Calculated properties

compound, case, theory, remark, TS energy vs. gas-phase reactant [eV]
CH3OH* → CH3O* + H* step on the (10-15) facet of Ru precovered with 1.2 DMPD per nm², "1.69 nm² cell, dmpd: 2,4-dimethylpentadienyl", RPBE//rev-vdW-DF2, any barrier to entering the layer is left out, 0.30
elementary step H2* → 2H* on Ir(211) with an O precoverage of 9.1 × 10¹⁴ atoms/cm², cell cross-section 1.09 nm^2, rev-vdW-DF2, this method missed its lab check on clean surfaces' barriers; the layer has a lower arrangement that the search missed; the search may have missed a lower arrangement of the layer; the saddle is mainly another motion than the bond's breaking, 0.03
the reaction CH3OH* → CH2OH* + H* on Mo(110) precovered with 1.7 C6H6 per nm², 1.75 nm² cell, RPBE//rev-vdW-DF2, any barrier to entering the layer is left out, 0.90
cyclo[C(CH2CH3)CH2CH2CH2CH]* → cyclo[C(CH2CH3)CH2CH2CHCH]* + H* on Rh(100), -, RPBE//rev-vdW-DF2, -, 0.53